Simulation summary

Compound, Symmetry, Theory, Result, experiment
α′-NaV2O5, -, r²SCAN, calculated density 3.50 g/cc; cohesive energy per atom 5.64 eV per atom, "NaV2O5 (α', Pmn21): density 3.42 g/cm³ (directly measured density)"
LiBaSb, P63/mmc, r²SCAN, calculated density 4.58 g/cc; ΔE vs. competing phases -67 meV per atom; cohesive energy per atom 3.20 eV per atom, -
Cr2PtAu, I4/mmm, PBE, calculated density 13.64 g/cc; ΔE vs. competing phases 64 meV per atom; cohesive energy per atom 4.31 eV per atom; total DOS at the Fermi energy 0.83 per eV per atom, -
NaTl2Cl3, I4/mmm, r2SCAN+rVV10, calculated density 5.16 g/cc; ΔE vs. competing phases 52 meV per atom; cohesive energy per atom 3.10 eV per atom, -
Mn2CoGa, R-3m, r²SCAN, calculated density 7.71 g/cc; cohesive energy per atom 3.69 eV per atom; total DOS at the Fermi energy 0.38 per eV per atom, -
MnCo2B3, Pnma, r²SCAN, calculated density 7.19 g/cc; ΔE vs. competing phases 48 meV per atom; cohesive energy per atom 5.51 eV per atom; total DOS at the Fermi energy 0.27 per eV per atom, -
NiPtAl3, P-3m1, r²SCAN, calculated density 7.52 g/cc; ΔE vs. competing phases 5 meV per atom; cohesive energy per atom 5.08 eV per atom, -
RbKMnF6, F-43m, r2SCAN+U, calculated density 3.39 g/cc; ΔE vs. competing phases 7 meV per atom, -